Calculated properties

Formula, Space group, System, Functional, Remark, Result
C2Mo2NbSi2W, P3m1, "(1,1) superlattice", DFT (r2SCAN), -, electronic density of states near the Fermi level (within about 0.4 eV) 0.499 states/eV per atom
STaTe, -, "2D slab, bilayer, one layer rotated by 180°, S directly above Te", DFT-LDA, doubtful, work function 4.33 eV
Cu3IrNi2, P3m1, -, DFT (PBEsol), -, net spin moment 0.20 μB per atom
Co2MoTa4W, P4/mmm, "(1,1) superlattice", MACE-MPA-0 (machine-learned potential), -, bulk modulus B 247 GPa
iridium oxide (IrO2), -, "2D slab, bilayer, one layer rotated by 180°, O directly above O", DFT-LDA, -, electronic density of states near the Fermi level (within about 0.2 eV) 0.746 states/eV per atom; bilayer E_bind per unit area 0.290 J/m^2
GeSeSnTe, Cm, "(2,2) superlattice", PET-MAD-S 1.6 (machine-learned potential), -, Hill-averaged shear modulus GH 17.79 GPa; Hill Young's modulus EH 44.15 GPa; highest zone-center phonon frequency of the computed cell 186.7 cm^-1; ν (Hill average) 0.241; longitudinal sound velocity vl (polycrystalline) 2.996 km s⁻¹; vt (polycrystal) 1.750 km s⁻¹
CN2Ta2Ti, Pm, -, DFT (r2SCAN), -, heat of formation -1.05 eV atom⁻¹
SSeTi, -, "2D slab, bilayer, one layer rotated by 180°, S directly above Se", PBE+D3(BJ), doubtful, work function 5.43 eV
Cd3SSe2TeZn, Pm, "(1,1) superlattice", DFT (PBEsol), "doubtful: the cells may differ in a second way, such as a distortion that only some of them made, so their differences needn't come from the stated change", heat of formation -0.55 eV atom⁻¹
Ga3Sb2As, P-4m2, -, PBEsol+D3(BJ), -, V/N 25.8 Å³ per atom
ReW2, Fmmm, -, DFT (PBEsol), -, V/N 15.4 Å³ per atom
GeHfO8SiZr, P2, "(2,2) superlattice", SevenNet-l3i5 (machine-learned potential), -, V/N 10.4 Å³ per atom
N2NbTa, Imm2, "(3,3) superlattice", DFT (PBE), -, heat of formation -1.13 eV atom⁻¹
BST50 (BaSrTi2O6), P4/mmm, "(1,1) superlattice", DFT (PBEsol), -, V/N 12.2 Å³ per atom
C2NbZr, P4/mmm, -, TPSS, -, electronic density of states near the Fermi level (within about 0.4 eV) 0.312 states/eV per atom
Co2NiPdSi3Ge, Pm, 2 + 2 superlattice, DFT (PBE), -, V/N 13.0 Å³ per atom
GaIn3SSeTe2, P3m1, "(2,2) superlattice", r2SCAN+D3(BJ), -, heat of formation -0.50 eV atom⁻¹
Ag2AlInTe4, P2221, 2 + 2 superlattice, DFT-LDA, -, V/N 30.4 Å³ per atom
AsBa2BiCd2F2, P21/m, "(2,2) superlattice", DFT (PBE), -, Debye temperature from elastic constants 191.4 K
Co4HfZr, F-43m, "(1,1) superlattice", TPSS, -, heat of formation -0.34 eV atom⁻¹
HfN6Nb2TaZr2, P3m1, "(1,1) superlattice", RPBE, -, electronic density of states near the Fermi level (within about 0.4 eV) 0.390 states/eV per atom
KLiTe, P4/nmm, -, DFT-LDA, doubtful, hole conductivity effective mass (directional harmonic mean) 0.591 m_e
MnNi2Pd, I-4m2, -, MACE-MPA-0 (machine-learned potential), not the ground state, single-crystal elastic constant C44 92.20 GPa; highest zone-center phonon frequency of the computed cell 221.7 cm^-1
Ge3Se4Sn, Cm, -, DFT (PBEsol), -, mean interatomic distance between selenium and its 6 nearest neighbouring atoms 2.849 Å
chalcopyrite AgAlSe2, I-42d, -, DFT (PBEsol), -, hole conductivity effective mass (directional harmonic mean) 0.324 m_e
iron(II) bromide (FeBr2), -, "2D slab, bilayer, parallel stacking, Br above subsurface Br", r2SCAN+rVV10, -, electronic density of states near the Fermi level (within about 0.2 eV) 0.837 states/eV per atom; spin polarisation of the electronic states near the Fermi level -100 %; max. atomic spin moment ms 3.579 μ_B; bilayer E_bind per unit area 0.209 J/m^2
Ag2GaInSe4, I-4, "(3,3) superlattice", DFT (PBE), doubtful: it includes the strain energy of another functional's geometry, heat of formation -0.44 eV atom⁻¹
GeSiTiV, Pmmm, "(2,2) superlattice", WC, -, calculated band gap 0.00 eV
AlAs4GaIn2, Pmm2, -, PBE0@PBE, -, calculated band gap 1.80 eV
MoSeTe, -, "2D slab, bilayer, one layer rotated by 180°, Te directly above Se", PBE+SOC, doubtful, electron affinity (EA) 4.72 eV
molybdenum ditelluride (MoTe2), -, "2D slab, 2L, parallel, top-layer Te over bottom-layer Mo", rev-vdW-DF2, doubtful, bilayer E_bind per unit area 0.321 J/m^2
CoCuGeMn2Sn, P-6m2, "(1,1) superlattice", DFT (PBE), -, density 8.266 g/cm^3; mean distance to the closest neighbouring atom 2.501 Å; cell length a 4.255 Å; cell parameter along the c axis 5.429 Å; mean interatomic distance between germanium and its 11 nearest neighbouring atoms 2.678 Å; mean interatomic distance between tin and its 11 nearest neighbouring atoms 2.711 Å